DFT results

At the r2SCAN level, CmNi2Pt3 (P6/mmm, no. 191) shows an interband contribution to ε_2 at 0.5 eV of 67, an interband contribution to ε_2 at 0.75 eV of 62, an interband contribution to ε_2 at 1 eV of 52, an interband contribution to ε_2 at 1.25 eV of 41, an interband contribution to ε_2 at 1.5 eV of 33 and an interband contribution to ε_2 at 2 eV of 20.
At the r2SCAN level, La7Co2Ag2 (Cmmm, no. 65) shows a cell volume per atom of 30 Å^3/atom.